trigonal Al$_2$As$_3$In$_2$P [P3m1], +2.4% biaxial strain in the (10-10) plane by DFT-r2SCAN -> volume 25.7 Å³ per atom
cubic GaSb by DFT (LDA) -> volume 27.7 Å³ per atom
tetragonal CoRhSi$_4$ [I422] by RPA@r2SCAN -> energy of mixing from CoSi2 and RhSi2 in the I4/mcm structure 22.82 meV/atom
rhombohedral O$_6$ScV$_3$ [R3] by HISS -> largest spin moment on one atom 1.685 μB
tetragonal Cs$_2$F$_5$Mo [P4/mmm], -1.5% biaxial strain in the (001) plane by HLE17 (remark: not the ground state) -> net moment 0.38 μB per atom
monoclinic S$_2$Sc [C2/m] by DFT-PBEsol -> volume 18.9 Å³ per atom
TiSi2-type Ge$_2$Ti, +1% biaxial strain in the (001) plane, other dimensions held by MS-PBEl -> density of states within about 0.2 eV of the Fermi level 0.355 states/eV per atom, energy relative to the unstrained cell 2.715 meV/atom, mean in-plane stress, positive in tension 2.852 GPa
orthorhombic InSiSr$_2$ [Amm2] by DFT (LDA) -> energy of formation -0.49 eV per atom
rhombohedral Al$_2$In$_3$P$_2$Sb$_3$ [R3m], +1.5% uniaxial strain along [1-100] by DFT-r2SCAN -> volume 29.1 Å³ per atom
orthorhombic Al$_3$PdRu$_2$ [Cmmm] by DFT-PBEsol -> lowest optical phonon at the zone centre (negative if imaginary) 128.5 cm⁻¹, electron-phonon coupling constant λ 0.102, electrons' mean free path at 300 K 36.40 nm
orthorhombic Al$_2$As$_3$Ga$_2$Sb [Pmm2] by MGGAC -> mean electron mass 0.18 electron masses
LaPrSc2Pt4Zn2 [C222] by PET-OMat-S (machine-learned potential) -> transverse speed of sound in a polycrystal 1.440 km/s, elastic Debye temperature 175.8 K
Y3Cu2 [Cmmm] by DFT-PBEsol -> longitudinal speed of sound in a polycrystal 3.966 km/s, transverse speed of sound in a polycrystal 1.998 km/s, elastic Debye temperature 234.1 K
hexagonal CuInZr [P6$_3$mc] by DFT-r2SCAN -> energy of formation -0.32 eV per atom
monoclinic GaInO$_8$P$_2$ [C2] by PBE0 -> elastic Debye temperature 301.1 K
chalcopyrite GeMgP$_2$ by mTASK -> calculated band gap 2.51 eV [experiment: GeMgP2 (sphalerite, F-43m): band gap = 2.0 eV]